Simulation summary

Q: What does rev-vdW-DF2 give for the band of the antisymmetric N-C stretch of CH3 bonded to N (mixed with the rock of CH3 bonded to N; the higher in wavenumber of 2 such; 4 modes per cell) at the reacting site after the step Hf(NMe2)4 → Hf(NMe2)3* + NMe2* on clean Ru(0001) (computational cell 1.0 nm² in area) (remark: such values missed their lab check in r2SCAN+rVV10; the product may have lower forms)?
A: The ω_harm (intensity-weighted mean) is 1141 cm^-1.

Q: What does rev-vdW-DF2 give for an ordered monolayer of the carboxylic acid C9H18O2 (R-COOH → RCOO* + H*, R = octyl, H* on a surface anion) on adsorbate-free α-Al2O3(1-102) (areal density 4.11 nm⁻², 1-molecule supercell)?
A: The number of gauche defects in the chains is 0 per cell, the mean number of adsorbate–substrate bonds is 2 per molecule and the mean bond length between adsorbate O and surface Al is 1.92 Å.

Q: What does DFT (PBEsol) give for a kink in the step along [1-11] on the (110) surface of NiAl [Pm-3m] (unreconstructed, from the vicinal (10 7 -2) surface with kinks 11.6 Å apart and terraces 8.5 Å wide, the sort of kink that has 0.5 more Al atoms than the crystal and its terraces would have, for the Al atom with 9 neighbours within 2.98 Å)?
A: The z − z_bulk (z along the outward normal of the vicinal surface) is 0.00 Å and the mean signed deviation of bond lengths from their bulk values is 0.2 %.

Q: What does RPBE give for HfO2 [Pca2_1, No. 29] (polar orthorhombic cell, lattice parameters b < c < a, shear along [010] on (001), other stresses fully relaxed)?
A: The true shear stress τ at γ = 10.5% is 7.27 GPa.